DFT results

With BEEF-vdW, we obtain for the (110) surface of Nb5Pd4Au (P4/mmm) (7.9 Å film) a density of states within about 0.2 eV of the Fermi energy of 1.037 states/eV per atom. With r²SCAN, we obtain for Pb2CdSe2Te (Immm) a volume of 29 A^3/atom.